Q: What does DFT-PBE give for Cd4SbB3O10 [Cm] (ε_biax = -3% in the (010) plane, all other strains zero) (remark: doubtful)?
A: The orientationally averaged effective hole mass (harmonic average) is 2.551 mₑ and the strain energy is 16.07 meV/atom.

Task: estimate the DFT (LDA) result for MgZn5O6 [Cm] (ε_biax = +1.6% in the (001) plane, all other strains zero).
Answer: orientationally averaged effective hole mass (harmonic average) 0.534 mₑ, strain energy 5.957 meV/atom and average in-plane stress (tensile positive) 4.974 GPa